DFT results

Calculations on an O atom (neighbours Ga at 1.84 Å (which has 4 O), Ga at 1.89 Å (5 O), In at 2.14 Å (6 O)) in glassy InGaZnO<sub>4</sub> (pristine, quenched model 7, 1 eV broadening, energies calibrated against the measured ZnO peak) with LAK with a full core hole on r²SCAN geometries (remark: not checked against measurements; a learned potential made the glass) yield a σ<sub>peak</sub> (O K-edge absorption, 1st of 3 peaks) of 1.19 Mb, an absolute height of the 2nd of 3 peaks in the oxygen K-edge absorption spectrum of 0.76 Mb and a peak absorption cross section σ<sub>peak</sub> at the oxygen K edge (3rd peak out of 3) of 0.51 Mb.